Computed values

Interstitial In diffusion in cubic Y$_{2}$O$_{3}$ in Ia$\bar{3}$ (path: the lowest for long-range travel, charge +3) was studied in hybrid DFT (HSE06) (remark: not checked against measurements), where its migration energy barrier equals 1.44 eV, its activation volume for migration (positive when the barrier increases with pressure) equals 6.3 Å^3, its strain derivative of the migration barrier for biaxial strain in the (001) plane (tensile positive), minimum over orientations equals -246 meV/%, its dE_m/dε for in-plane biaxial strain, (001) plane (ε > 0 in tension, max. over orientations) equals 61 meV/%, its minimum strain derivative of the migration barrier over orientations, uniaxial stress along [110] (tensile strain positive) equals -190 meV/% and its largest (most positive) strain coefficient of the migration energy among orientations, under uniaxial tension along [110] equals 81 meV/%.